Computed values

Ni2PtMnN in P4/mmm, #123, ↑↑ spin arrangement by DFT (r2SCAN) → net magnetic moment μ 0.99 μB/atom